compound & space group & theory & result \\
\hline
CaMg2Al & Cmcm & r2SCAN & elastic constant (C44) 21.1 GPa; elastic constant (C55) 45.7 GPa; elastic constant (C66) 28.9 GPa \\
C14H13NO3S & P-1 & r2SCAN+rVV10 & elastic constant (C11) 20.9 GPa; elastic constant (C12) 3.9 GPa; elastic constant (C13) 9.3 GPa; elastic constant (C22) 30.3 GPa; elastic constant (C23) 7.2 GPa; elastic constant (C33) 24.7 GPa \\
Pd3PtB2 & Pm & r2SCAN & elastic constant (C11) 230 GPa; elastic constant (C12) 153 GPa; elastic constant (C13) 204 GPa; elastic constant (C22) 273 GPa; elastic constant (C23) 150 GPa; elastic constant (C33) 242 GPa \\
Zr2Pt2GaSb & I-42d & r2SCAN & elastic constant (C11) 218 GPa; elastic constant (C12) 112 GPa; elastic constant (C13) 110 GPa; elastic constant (C33) 215 GPa; elastic constant (C44) 74.4 GPa; elastic constant (C66) 74.4 GPa \\
Y2Pd5Ga5 & Pmmm & r2SCAN & elastic constant (C44) 45.1 GPa; elastic constant (C55) 47.9 GPa; elastic constant (C66) 44.2 GPa \\
CuSnTe2 & P2/m & r2SCAN+rVV10 & elastic constant (C46) 0.3 GPa \\
C2H7MnO8P & P2_1/c & r2SCAN+U+rVV10 & elastic constant (C11) 66.7 GPa; elastic constant (C12) 23.5 GPa; elastic constant (C13) 27.1 GPa; elastic constant (C22) 95.7 GPa; elastic constant (C23) 41.8 GPa; elastic constant (C33) 79.9 GPa \\
orthorhombic perovskite barium zirconium sulfide & - & r2SCAN+rVV10 & elastic constant (C11) 118 GPa; elastic constant (C12) 45.2 GPa; elastic constant (C13) 65.2 GPa; elastic constant (C22) 143 GPa; elastic constant (C23) 58.0 GPa; elastic constant (C33) 109 GPa \\
TiFeGe2 & Pbam & r2SCAN & elastic constant (C11) 217 GPa; elastic constant (C12) 70.5 GPa; elastic constant (C13) 83.0 GPa; elastic constant (C22) 242 GPa; elastic constant (C23) 90.8 GPa; elastic constant (C33) 262 GPa \\
Ca3Ni2Sn3 & C2/m & r2SCAN & elastic constant (C11) 77.8 GPa; elastic constant (C12) 55.3 GPa; elastic constant (C13) 17.3 GPa; elastic constant (C22) 109 GPa; elastic constant (C23) 36.7 GPa; elastic constant (C33) 74.0 GPa \\
Nd2Ni5B4 & C2/m & r2SCAN & elastic constant (C46) -13.1 GPa \\
La2Ni2SbAs & P-6m2 & r2SCAN & elastic constant (C11) 158 GPa; elastic constant (C12) 93.6 GPa; elastic constant (C13) 61.3 GPa; elastic constant (C33) 121 GPa; elastic constant (C44) 44.7 GPa \\